Compound	Symmetry	System	Method	Result
ScNbB3 (001)	Cmcm	7.8 Å film	r2SCAN meta-GGA	surface energy per unit area 3.31 J/m^2
Pb2CdSTe2	P-3m1	(11-20) surface, 10.8 Å film	r2SCAN meta-GGA	calculated direct band gap 1.228 eV
Ca2Zn3Ga4Si	P-4m2	neutral Ga-on-Zn antisite (4-fold site), 30-atom cell	HSE06 hybrid DFT	electronic density of states near the Fermi level (within about 0.4 eV) 0.198 states/eV per atom
Ge2Si3	C2/c	(110) surface, 9.4 Å film, hydrogen-capped	GGA-PBEsol	electron affinity 3.47 eV